Computed values

Q: What does r2SCAN give for the Si_Ga–N_O center in ZnGaInO4 (P2/m) (Ga and Zn ordered in rows, charge 0, C1 symmetry, local vibrational mode: the 2nd highest of 4, mainly a stretch of O-Si) (remark: its lab check passed, but had no case like this)?
A: The harmonic wavenumber is 831 cm^-1, the wavenumber ν̃ in the harmonic approximation (Si-30 replacing Si-28 on the defect's Si site) is 822 cm^-1, the harmonic LVM frequency (defect nitrogen as ¹⁵N instead of ¹⁴N) is 830 cm^-1 and the ω_harm (¹⁶O→¹⁸O, one O at 1.66 Å from defect Si) is 809 cm^-1.

Task: estimate the r2SCAN+rVV10 result for the etch step (*O)SiF3 + H2S(g) → *OH + SiF3(SH)(g) (H2S breaking the last Si-O back bond; once the site has reacted with 2 HF) on OH-terminated SiO2(101) (α-cristobalite, single silanols, 4.9 OH nm⁻²) (in-plane cell area of 1.63 nm²).
Answer: ZPE(TS) − ZPE(adsorbed reactant) -0.06 eV, ZPE correction to E_TS (referenced to the separated reactants) 0.01 eV, vibrational zero-point correction to ΔE_ads of the unreacted molecule 0.07 eV and vibrational zero-point energy of the separated products relative to that of the separated reactants 0.10 eV

Task: estimate the r2SCAN with HSE06 band edges result for the N_O defect in HfO2 (Pca21) (Wyckoff position 4a, coordinated by 3 Hf and 1 O at 2.21 Å on average, most favourable growth limit, μ_N − μ_N(element) = -1.03 eV and μ_O − μ_O(element) = -4.07 eV) (remark: an unsure finite-size correction; not checked against measurements).
Answer: defect formation energy at the valence band maximum (q = +5) -3.03 eV

Q: What does RPBE//r2SCAN+rVV10 give for the reaction H2O(g) → O(surface) + H2(g) on O-covered Ru(0001) at a coverage of 7.9 O atoms/nm², starting from the clean surface (cell area 0.76 nm²) (remark: r2SCAN+rVV10 missed its lab check)?
A: The mean ΔE_rxn from zero up to this coverage is 0.08 eV.